Calculated properties

| crystal | symmetry | case | functional | remark | smallest-magnitude principal value of the ¹⁷⁷Hf hyperfine tensor [MHz] | principal component of A(¹⁷⁷Hf) with the second-largest magnitude [MHz] | largest-magnitude principal value of the ¹⁷⁷Hf hyperfine tensor [MHz] |
|---|---|---|---|---|---|---|---|
| monoclinic HfO2 | P21/c | In on Hf's site next to Nb on Hf's site, charge -1, spin 1/2, about C1 symmetry, nucleus: Hf with 7 O at 2.05 to 2.25 Å, 3.4 Å from the atom with the most spin | HSE | hardly checked against measurements for such a metal; the isotropic part lacks core polarization | 4.61 | 5.34 | 6.52 |